Crystal	Space group	Case	Functional	Remark	Formation enthalpy [eV]
Mg$_{2}$Pb$_{3}$S$_{3}$Se$_{2}$	Cm	neutral lead vacancy defect (site 1 of 3), relative to the pure elements, supercell of 30 atoms	HSE06	doubtful: it includes the strain energy of another functional's geometry	2.6
Pt$_{3}$AuZn$_{2}$	P4/mmm	neutral platinum vacancy defect (next to 4 Au, 4 Pt and 4 Zn), relative to the pure elements, supercell of 24 atoms	PBEsol	-	0.9
Mg$_{3}$Y$_{3}$AuAgCu	P3	neutral gold antisite on the yttrium site, relative to the pure elements, supercell of 27 atoms	HSE06	doubtful: it includes the strain energy of another functional's geometry	1.0
Cu2ZnSiSe2Te2	Fmm2	neutral Te-on-Si antisite, 32-atom cell, from the pure elements	SCAN+rVV10	doubtful: it includes the strain energy of another functional's geometry	1.8
Ti$_{2}$TaMoS$_{8}$	Imm2	neutral sulfur vacancy defect (site 1 of 4), relative to the pure elements, supercell of 24 atoms	rVV10	-	3.2
YIr$_{6}$Ge$_{3}$Si	P$\bar{6}$m2	neutral silicon antisite on the germanium site, relative to the pure elements, supercell of 33 atoms	r2SCAN	-	-0.9
Fe$_{7}$Pt	Im$\bar{3}$m	neutral iron vacancy defect (next to 6 Fe and 2 Pt), in the platinum-rich limit, using a cell of 32 atoms	PET-OMat-S (machine-learned potential)	-	1.7
CuGa$_{4}$AlO$_{8}$	F$\bar{4}$3m	neutral oxygen vacancy defect (next to 1 Cu and 3 Ga), relative to the pure elements, supercell of 28 atoms	PBEsol	-	3.7